First-principles data

FeLaC$_{2}$ (Cc, no. 9) by GGA-PBEsol -> calculated energy band gap 0.00 eV
Eu2Li2Te2HF (P-4m2), 1 + 1 superlattice by r²SCAN -> calculated energy band gap 0.57 eV
Mg$_{4}$Hg$_{2}$S$_{2}$Te$_{3}$Se (Cm, no. 8) by HSE -> calculated energy band gap 1.09 eV
Te2Se, sheet by mTASK -> calculated energy band gap 1.32 eV
ZrRb$_{2}$I$_{3}$Br$_{3}$ (R3m, no. 160), 1/1 superlattice by r²SCAN -> calculated energy band gap 2.26 eV
AgCuCoSn (Pmmm) by HSE -> calculated energy band gap 0.00 eV
GaTeSiAs, two-dimensional (2D) nanosheet, 2L, parallel, top-layer Te over bottom-layer Si by HSE12 -> calculated energy band gap 1.60 eV
NbSeS (R3m, no. 160), 1/1 superlattice by HSE06+D3(BJ) -> calculated energy band gap 0.00 eV
ordered NbCo$_{2}$Al$_{0.5}$Ga$_{0.5}$ (P4/mmm, no. 123), 1/1 superlattice by MS1 -> calculated energy band gap 0.00 eV
SnZrGe$_{2}$O$_{8}$ (Cmmm, no. 65), 2/2 superlattice by revPBE0 -> calculated energy band gap 4.35 eV
Au$_{2}$Ag$_{2}$Pd (Pmmn, no. 59), 2/2 superlattice by r²SCAN -> calculated energy band gap 0.00 eV
ordered Ba$_{0.5}$Sr$_{0.5}$CuSi$_{2}$ (Amm2, no. 38), 1/1 superlattice by DFT-LDA -> calculated energy band gap 0.00 eV
ordered Ge$_{0.25}$Si$_{0.75}$ (I-42d, no. 122) by SCAN -> calculated energy band gap 0.78 eV
Cu$_{2}$Nb (Fd-3m, no. 227) by GGA-PBEsol -> calculated energy band gap 0.00 eV
Cr$_{2}$LuYO$_{8}$ (I-4m2, no. 119), 1/1 superlattice by vdW-DF-cx -> calculated energy band gap 0.00 eV
MnCo2Sn (P4/mmm) by HSE -> calculated energy band gap 0.00 eV
BSiGeAs (I2$_{1}$2$_{1}$2$_{1}$, no. 24), 1/1 superlattice by PBE0-1/3 -> calculated energy band gap 1.69 eV
AuAgO$_{2}$ (P2$_{1}$/m, no. 11), 2/2 superlattice by rev-vdW-DF2 -> calculated energy band gap 0.00 eV
ordered InAsTe$_{0.5}$S$_{0.5}$Se$_{2}$ (P3m1, no. 156), 2/2 superlattice by HSE -> calculated energy band gap 0.41 eV
ordered Pd$_{2}$AgZn$_{0.5}$Hg$_{0.5}$ (Pmmm, no. 47), 3/3 superlattice by SOGGA11 -> calculated energy band gap 0.00 eV
Pt$_{2}$SnZrS$_{2}$Se$_{6}$ (Pm, no. 6), 2/2 superlattice by HSE06+D3(BJ) -> calculated energy band gap 1.02 eV
ordered CdSe$_{0.5}$S$_{0.5}$ (P3m1, no. 156), 1/1 superlattice by r²SCAN -> calculated energy band gap 1.20 eV
YAgTe2 (P-3m1) by GGA-PBEsol -> calculated energy band gap 0.28 eV
KLaF$_{4}$ (P4/mmm, no. 123) by HSE03 -> calculated energy band gap 8.78 eV